Computed values

binary-encounter-Bethe (BEB) theory on G0W0 levels//ωB97X-D3(BJ) gives gaseous [AlBr3]2 (name: aluminium tribromide dimer) (remark: not checked against measurements) a σ_ion (total, electron impact, 12 eV) of 0.866 Å², a σ_ion (total, electron impact, 15 eV) of 5.62 Å², a σ_ion (total, electron impact, 20 eV) of 13.5 Å², a σ_ion (total, electron impact, 30 eV) of 22.9 Å², a σ_ion (total, electron impact, 50 eV) of 29.0 Å² and a σ_ion (total, electron impact, 70 eV) of 29.3 Å². binary-encounter-Bethe (BEB) theory on G0W0 levels//ωB97X-D3(BJ) predicts that gaseous SbCl2(OSiMe3) (name: dichloro(trimethylsiloxo)antimony) (remark: not checked against measurements) has a σ_ion (total, electron impact, 12 eV) of 0.578 Å², a σ_ion (total, electron impact, 15 eV) of 3.53 Å², a σ_ion (total, electron impact, 20 eV) of 9.76 Å², a σ_ion (total, electron impact, 30 eV) of 18.1 Å², a σ_ion (total, electron impact, 50 eV) of 24.5 Å² and a σ_ion (total, electron impact, 70 eV) of 25.5 Å².